Computed values

DFT-r2SCAN run on Ni2Zn3Sn2 (space group P63/mmc), (10-11) surface, no spin (remark: perhaps lowered by a distortion) finished: surface energy = 0.85 J/m2